First-principles data

r²SCAN gives the (11-20) face of rhombohedral CdGaAsS (R3m) (4.0 Å thick layer) a valence band maximum below the vacuum level of 5.95 eV.

r²SCAN+D3(BJ) gives a freestanding sheet of rhombohedral GeRhTe3 (R-3) (layer count 1) a valence band maximum below the vacuum level of 5.06 eV.

r²SCAN gives the (110) face of anticotunnite dicesium sulfide (13.5 Å thick layer) a valence band maximum below the vacuum level of 2.66 eV.

PBEsol gives the (11-20) face of trigonal Hg2ZnSe3 (P3m1) (8.4 Å thick layer) a valence band maximum below the vacuum level of 5.45 eV.

HSE06 predicts that the (11-20) face of trigonal RbIrPoO6 (P312) (5.5 Å thick layer) (remark: doubtful: the cell may not be fully relaxed) has a valence band maximum below the vacuum level of 6.70 eV.

PBEsol gives the (010) face of monoclinic MgCd3S3Se (Cm) (8.3 Å thick layer) a valence band maximum below the vacuum level of 6.09 eV.

PBEsol gives the (010) face of orthorhombic ScCoP (Pnma) (3.7 Å thick layer) a valence band maximum below the vacuum level of 3.48 eV.

vdW-DF-cx gives the (10-10) surface of Al3PAs2 (P63mc) (6.9 Å film) a valence band maximum below the vacuum level of 5.52 eV.